DFT results

CuSrSi2 [P21/m, monoclinic] was studied in DFT-r2SCAN, where its wavelength (dip in reflectance) equals 580 nm and its reflectance (dip in reflectance) equals 43 %.
AcHAt2 [R3m] was studied in r²SCAN+rVV10, where its hole mass (in the ab plane) equals 1.2 m_e and its hole mass (along c) equals 3.8 m_e.
SnPd4La2Ge3 [P-4m2, tetragonal] was studied in DFT-r2SCAN, where its interband ε2 (0.5 eV) equals 57, its interband ε2 (0.75 eV) equals 36, its interband ε2 (1 eV) equals 26, its interband ε2 (1.25 eV) equals 21, its interband ε2 (1.5 eV) equals 16 and its interband ε2 (2 eV) equals 13.
double perovskite CdSr2TeO6 was studied in r²SCAN shifted to the HSE06 gap, where its refractive index at long wavelengths equals 1.92, its electronic permittivity equals 3.67, its refractive index at 589 nm equals 1.95, its birefringence at long wavelengths equals 0.009, its birefringence at 589 nm equals 0.010 and its Abbe number equals 32.